* LiTiO<sub>2</sub> in I4<sub>1</sub>/amd: r2SCAN+DMFT at 600 K with no U on the anions, paramagnetic lowest DMFT plasmon energy E<sub>p</sub> (most conductive polarization or polarization average) 2.25 eV